GGA-PBE run on monoclinic CoNiSi2 in P21, No. 4, -1% uniaxial deformation along [001] finished: maximum first-shell bond length around silicon = 2.790 Å, mean ε_trans = 0.336 %
PET-OMat-S (machine-learned potential) run on orthorhombic HfNbO4 in Pmn21, No. 31 (remark: without LO-TO splitting) finished: highest-frequency Γ mode without LO–TO splitting = 765 cm⁻¹
LDA run on K2S in P63/mmc finished: calculated energy band gap = 2.28 eV
GGA-PBE run on monoclinic HfCoNi2Si4 in Pm, No. 6 (remark: doubtful: it includes the strain energy of another functional's geometry) finished: ΔHf = -0.43 eV per atom
r²SCAN+D3(BJ)-ATM run on orthorhombic silver aluminum telluride (AgAlTe2) in Amm2, No. 38 finished: ΔHf = -0.16 eV per atom
LAK run on orthorhombic HfSnS4 in Cmmm, No. 65 (remark: doubtful: the gap is so narrow that the bands may be crossed or inverted) finished: calculated smallest direct gap = 0.087 eV
PET-OMat-S (machine-learned potential) run on cubic Si7C in P-43m, No. 215, applied [110]–[001] shear of +5.4% finished: elastic strain energy = 11.97 meV/atom, stress in shear = 3.978 GPa
GGA-PBEsol run on tetragonal ordered Sc0.5Ga0.25Al0.25N in P4/mmm, No. 123 finished: elastic constant C13 = 131.7 GPa, elastic constant C33 = 374.2 GPa, elastic constant C44 = 175.0 GPa, polycrystalline Poisson's ratio ν (Hill average) = 0.206, longitudinal sound speed in the polycrystalline material = 9.328 km/s, S-wave velocity of the polycrystalline material = 5.676 km/s
r²SCAN run on orthorhombic NbTi3O8 in Pmm2, No. 25, biaxial ε∥ = +3%, (100) plane finished: maximum first-shell bond length around oxygen = 2.105 Å, lattice strain perpendicular to the (100) planes = -2.169 %
PET-OMat-S (machine-learned potential) run on monoclinic SbNbTe5 in Pm, No. 6 (remark: without LO-TO splitting) finished: highest-frequency Γ mode without LO–TO splitting = 280 cm⁻¹
GW (G₀W₀@PBE) run on WS2 in R3m, at 3 GPa finished: calculated energy band gap = 1.20 eV [lab value: WS2 (3R, R3m) at ambient pressure: optical gap = 2.07 eV]
GGA-PBE run on tetragonal Tb4SmMn2Bi in I4/mcm, No. 140 finished: unit cell dimension a = 7.834 Å, unit-cell parameter c = 13.93 Å